According to r2SCAN+rVV10, the etch step (*Ge)GeF3 + Br(g) → *Ge• + GeBrF3(g) (Br• breaking the last Ge-Ge back bond; once the site has reacted with 2 F2) on Ge(110) capped by a monolayer of F, one on each topmost Ge (1.36 nm² slab cell) has an interatomic Ge-Br distance in the activated complex (bond made by the reaction) of 2.88 Å, a Ge···Ge separation in the transition state, a bond that is broken of 2.46 Å and a lower limit of the imaginary vibrational frequency at the transition state of 153 cm^-1.